DFT results

Compound; Symmetry; lab value; Method; Remark; Result
LiSc2Cl6; P42/mnm; -; DFT-r2SCAN; the magnetic order is undecided; "maximum local magnetic moment 0.33 μB; saturation magnetisation μ_0M_s 0.06 T; energy change from FM to the most stable non-FM ordering 1 meV per magnetic atom"
Tb2O3; R-3c; Tb2O3 (cubic, Ia-3): density 7.91 g/cm³ (298 K); DFT-r2SCAN; -; "ρ_calc 8.22 g/cm^3; formation energy with respect to competing phases 49 meV atom⁻¹"
MnFeB2; Amm2; -; DFT-r2SCAN; -; calculated band gap 0.00 eV
Sn2P2S6; P1; -; DFT-HSE06; -; calculated band gap 2.79 eV
Ce3V2N7; I4/mmm; -; DFT-r2SCAN; -; calculated band gap 0.00 eV
KLiZnS2; I-4m2; -; r²SCAN+rVV10; -; "ρ_calc 2.91 g/cm^3; formation energy with respect to competing phases -33 meV atom⁻¹; energy of cohesion 3.40 eV per atom"
KBiTi2O6; Amm2; K0.5Bi0.5TiO3 (alloy, tetragonal, P4mm): density 5.77 g/cm³ (ceramic, 298 K, X-ray density, powder XRD Rietveld); DFT-r2SCAN; -; "ρ_calc 5.92 g/cm^3; energy of cohesion 5.62 eV per atom"
NaCu2O2; Pnma; -; DFT-r2SCAN; -; "ρ_calc 5.12 g/cm^3; formation energy with respect to competing phases -30 meV atom⁻¹; energy of cohesion 3.91 eV per atom"